We ran a mean-field microkinetic model on r2SCAN+rVV10//rev-vdW-DF2 (worse than guessing on published processes) on thermal ALD of NiAl on Al/Ni-terminated NiAl(110) from Ni(dmap)2, then Al(CH3)3, then H2 (doses: 10 Pa for 2 s then 100 Pa for 10 s then 100 Pa for 10 s, with 5 s purges, dmap: 1-dimethylamino-2-propoxide) (remark: this model missed its lab check; growth from the precursor alone may be false; the model has no sink for the precursor's carbon, so any that stays limits growth; saturation is unsure, as dense layers rebuild the surface; unlimited, CVD-like growth from an endless supply of gas, off the film's composition, with solid C favoured; the precursor alone deposits more if its residues can form a compound; not yet steady) and found that its net growth per cycle (GPC) of Al at 400 °C is 12 atoms/nm² and its net growth per cycle (GPC) of Ni at 400 °C is 0.35 atoms/nm².
When thermal ALD of CuAl on Al/Cu-terminated η2-CuAl(001) (axes b < c < a) from Cu(hfac)(vtms), then Al(CH3)3 (doses: 10 Pa for 2 s then 100 Pa for 10 s, with 5 s purges, hfac: hexafluoroacetylacetonate, vtms: vinyltrimethylsilane, SiC5H12) is calculated with a mean-field microkinetic model on rev-vdW-DF2 (worse than guessing on published processes) (remark: this model missed its lab check; the precursor already loosens a ligand as it lands; the model has no sink for the precursor's carbon, so any that stays limits growth; saturation is unsure, as dense layers rebuild the surface; no growth of CuAl, with solid Al2O3 favoured; that may be false, as this functional puts deposition too far uphill), the net growth per cycle (GPC) of Al at 100 °C is 0.00 atoms/nm², the net growth per cycle (GPC) of Cu at 100 °C is 0.00 atoms/nm², the net growth per cycle (GPC) of Al at 200 °C is 0.00 atoms/nm² and the net growth per cycle (GPC) of Cu at 200 °C is 0.00 atoms/nm².
When thermal ALD of Ni2Al3 on Al-terminated Ni2Al3(10-11) from NiCp2, then Al(CH3)3, then H2 (doses: 10 Pa for 2 s then 100 Pa for 10 s then 100 Pa for 10 s, with 5 s purges) is calculated with a mean-field microkinetic model on rev-vdW-DF2 (worse than guessing on published processes) (remark: this model missed its lab check; the model has no sink for the precursor's carbon, so any that stays limits growth; no growth of Ni2Al3, with solid C favoured; that may be false, as this functional puts deposition too far uphill; the amount may depend on the film's assumed reach), the net growth per cycle (GPC) of Al at 100 °C is 0.00 atoms/nm² and the net growth per cycle (GPC) of Ni at 100 °C is 0.00 atoms/nm².
We ran a mean-field microkinetic model on r2SCAN+rVV10//rev-vdW-DF2 (worse than guessing on published processes) on thermal ALD of RuAl on Al/Ru-terminated RuAl(110) from Ru(Me-amd)2(CO)2, then Al(CH3)3 (doses: 10 Pa for 2 s then 100 Pa for 10 s, with 5 s purges, Me-amd: N,N'-dimethylacetamidinate) (remark: this model missed its lab check; the precursor already loosens a ligand as it lands; the model has no sink for the precursor's carbon, so any that stays limits growth; the slab's lower magnetic state isn't used; the cycles deposit an excess of the co-reactant's metal, with solid C favoured; the co-reactant alone keeps depositing its own metal) and found that its net growth per cycle (GPC) of Al at 400 °C is 7.7 atoms/nm² and its net growth per cycle (GPC) of Ru at 400 °C is 0.00 atoms/nm².
We ran a mean-field microkinetic model on rev-vdW-DF2 (worse than guessing on published processes) on thermal ALD of CuAl2 on Al/Cu-terminated θ-CuAl2(101) from Cu(hfac)2, then Al(C2H5)3 (doses: 10 Pa for 2 s then 100 Pa for 10 s, with 5 s purges, hfac: hexafluoroacetylacetonate) (remark: this model missed its lab check; the precursor already loosens a ligand as it lands; the model has no sink for the precursor's carbon, so any that stays limits growth; saturation is unsure, as dense layers rebuild the surface; no growth of CuAl2, with solid AlF3 favoured; that may be false, as this functional puts deposition too far uphill; the co-reactant alone keeps depositing its own metal) and found that its net growth per cycle (GPC) of Al at 200 °C is 0.00 atoms/nm² and its net growth per cycle (GPC) of Cu at 200 °C is 0.00 atoms/nm².